First-principles data

compound  space group  system  theory  remark  net magnetization [Bohr magnetons per atom]
manganese boride (MnB$_{4}$)  No. 71  (100) biaxial strain, ε$_{∥}$ = +2.4%, ε$_{⊥}$ = 0  v2-sregTM  -  0.1
Sc-Ti-Cu compound ScTiCu  No. 65  -  optB88-vdW  doubtful  0.0
Cr-Fe-Co compound Cr$_{10}$FeCo  No. 139  -  PBEsol  -  0.3
PaAsSe  P4/nmm  -  PBEsol  doubtful  0.2
Ru-Mn-Ir compound RuMnIr$_{6}$  No. 123  -  v2-sregTM  -  0.0
CrAsSe  No. 29  up-up-down-down spin configuration  r2SCAN  -  0.0
La3MnAlS7  P6_3, #173  ferromagnetic (0001) planes stacked antiferromagnetically  PBEsol  -  0.0
cesium rhodium oxide (Cs$_{4}$RhO$_{4}$)  No. 12  -  HSE06  -  0.3